formula  system  theory  remark  ¹⁷O quadrupolar coupling constant C_Q [MHz]
amorphous InGaZnO4  O atom (bonded to 3 Ga; 2.99 Å from the defect) at an O vacancy holding two H (charge +2; as one H on metal and a hydroxyl; the missing O was bonded to 1 In, 1 Ga and 1 Zn; nearest metals Ga at 1.8 Å, In at 2.4 Å, Zn at 2.5 Å, Zn at 3.0 Å and Ga at 3.6 Å)  LAK on r2SCAN geometries  such values missed their lab check; a learned potential made the glass  5.77